compound & system & functional & remark & adsorption energy for molecular (undissociated) adsorption, negative if favourable [eV] \\
\hline
amorphous HfO2 with 6.7 OH per nm² & MoCl5 adsorbed on a full inhibitor layer of trimethoxy(propyl)silane (bound by Si(nPr)(OMe)3 + H* → SiC5H13O2* + CH4O; 2.5 per nm²), 1.19 nm² cell & optB88-vdW//r2SCAN+rVV10 & not checked against measurements; one patch of a glass that a learned potential made & -0.83 \\